First-principles data

## ZnF2(110) with one added ZnF2 unit, reaction Zn* + F* + HCl(g) → ZnCl* + HF(g) at the added Zn atom (originally bonded to 5 F), 1.65 nm² cell
HSE06-D3(BJ)//r²SCAN+rVV10 results
remark: not checked against measurements
reaction energy of the ligand's uptake: -0.53 eV

## isolated neutral Ru–Rh diatomic system, lowest state identified, atoms colliding head-on, vs. initial relative kinetic energy
scalar-relativistic PBE0 results
remark: not checked against measurements
distance of closest approach (at 1000 eV): 0.689 Å
distance of closest approach (at 3000 eV): 0.4907 Å

## hydrogenated amorphous silicon carbide (SiC:H) with 42% H (modelled as Si40C44H60), reaction Si-C + NH3 → Si-NH2 + H-C of one molecule with one Si-C bond, at one 1.91 Å bond picked for a low transition state and for a low product, with the attacked Si bonded to 1 H and 3 C, and the leaving C to 1 H and 3 Si at angles of 101°, 103° and 131° to the bond
r²SCAN+rVV10 results
remark: this method missed its lab check on reaction energies; the glass is a bond-switching model
reaction energy (from the free gas and the empty glass, negative if favourable): -1.15 eV

## hydroxylated α-Al2O3(0001), with 5.1 terminal OH and 5.1 bridging OH per nm², reaction O-H* + HfCl4 → O-HfCl3* + HCl (first ligand exchange), cell area 1.37 nm²
r²SCAN+rVV10 results
remark: this method missed its lab check on barriers; a higher saddle may lie on the way
transition-state energy (relative to the separated reactants): -0.62 eV
reverse barrier (from the adsorbed products): 0.21 eV